First-principles data

According to SCAN, Mo3As2P (space group R32) has a calculated band-gap energy of 0.00 eV.
At the HSE06 level, AlB<sub>2</sub>PAs<sub>2</sub>(100) (space group Imm2) (7.0-Å-thick slab) shows a calculated band-gap energy of 1.32 eV.
According to PBEsol, ordered Hf<sub>0.5</sub>Ti<sub>0.5</sub>S (space group Imm2) has a calculated band-gap energy of 0.00 eV.
According to HSE12, the (010) surface of YNiGa (space group Pnma) (8.5 Å film) has a calculated band-gap energy of 0.00 eV.
At the PBEsol level, the (001) surface of Mn3CoSi (space group P213) (11.9 Å film) (remark: doubtful) shows a calculated band-gap energy of 0.00 eV.
At the HSE06 level, ordered Cs<sub>2</sub>S<sub>0.5</sub>Se<sub>0.5</sub> (space group R-3m) shows a calculated band-gap energy of 2.72 eV.
According to AM05, β-NaFeO2-type zinc germanium nitride has a calculated band-gap energy of 2.05 eV. Measurements on it find a band gap of 3.2 eV.
At the r2SCAN level, Al<sub>3</sub>PtY<sub>3</sub>Si<sub>2</sub> (space group P-62m) shows a calculated band-gap energy of 0.00 eV.
According to HSE06, CdCu<sub>2</sub>SiTe<sub>4</sub> (space group Fmm2) has a calculated band-gap energy of 1.33 eV.
According to PBEsol+DMFT, LaFe2AlO6 (space group Imm2) has a calculated band-gap energy of 3.13 eV.
At the r2SCAN level, Mo<sub>3</sub>TaTi(010) (space group Fmm2) (9.1-Å-thick slab) shows a calculated band-gap energy of 0.00 eV.
At the HISS level, strontium hexafluorotitanate (space group Fm-3m) shows a calculated band-gap energy of 8.27 eV.
At the PBEsol level, Ga<sub>12</sub>Mn (space group Im-3) shows a calculated band-gap energy of 0.00 eV.
According to HSE06, MoVN<sub>2</sub>(11-20) (space group P-6m2) (5.6-Å-thick slab) has a calculated band-gap energy of 0.00 eV.
At the HSE06 level, MoHfAs(10-10) (space group P-62m) (18.3-Å-thick slab) shows a calculated band-gap energy of 0.00 eV.
According to HSE06, a (11-20) film of SrAl2H2 (about 14 Å thick, with Cl for the outermost H) has a calculated band-gap energy of 0.00 eV.
According to HSE12s, Al<sub>3</sub>Ga<sub>2</sub>InSb<sub>2</sub>P<sub>4</sub> (space group P1) has a calculated band-gap energy of 1.65 eV.
According to HSE06, ZnNa<sub>2</sub>PH(100) (space group P2<sub>1</sub>/m) (17.9-Å-thick slab) has a calculated band-gap energy of 1.65 eV.
According to HISS+SOC, the (010) surface of Ag2HgGeS3Se (space group Cm) (4.0 Å film) has a calculated band-gap energy of 3.25 eV.
According to HSE03+SOC, ZnCd<sub>2</sub>S<sub>2</sub>Te(11-20) (space group P3m1) (6.2-Å-thick slab) has a calculated band-gap energy of 2.14 eV.
At the vdW-DF2 level, Bi<sub>4</sub>Sc<sub>5</sub>Se (space group I4/mmm) shows a calculated band-gap energy of 0.00 eV.
According to HSE06, Cd<sub>3</sub>PbS<sub>4</sub>(010) (space group Cm) (6.3-Å-thick slab) has a calculated band-gap energy of 2.53 eV.
According to PBEsol, the (101) surface of NiGe4 (space group P4/nbm) (3.8 Å film) has a calculated band-gap energy of 0.00 eV.
According to HSE06, PdRh<sub>2</sub>Ru(11-20) (space group R-3m) (8.0-Å-thick slab) has a calculated band-gap energy of 0.00 eV.
At the HSE12s level, TaZr<sub>2</sub>Se<sub>6</sub> (space group R-3) shows a calculated band-gap energy of 0.00 eV.
According to rSCAN, the (100) surface of MgCd4S5 (space group I-4m2) (8.2 Å film) has a calculated band-gap energy of 2.28 eV.
At the HISS level, AgCuPt<sub>2</sub>Mn<sub>4</sub> (space group C222) (remark: not the ground state) shows a calculated band-gap energy of 0.00 eV.
According to PBEsol, Au<sub>2</sub>RhSc<sub>3</sub>(110) (space group P4/mmm) (9.3-Å-thick slab) has a calculated band-gap energy of 0.00 eV.
According to HSE06, Mo<sub>6</sub>FeVB<sub>8</sub> (space group Cm) has a calculated band-gap energy of 0.00 eV.
According to HSE06, the (010) surface of TiTaW2 (space group Imm2) (6.8 Å film) has a calculated band-gap energy of 0.00 eV.
At the r²SCAN+SOC level, AlPt<sub>6</sub>Mg<sub>5</sub>(001) (space group Immm) (12.4-Å-thick slab) shows a calculated band-gap energy of 0.00 eV.
According to LDA, CdMg<sub>5</sub>S<sub>6</sub>(010) (space group C2/m) (11.1-Å-thick slab) has a calculated band-gap energy of 1.39 eV.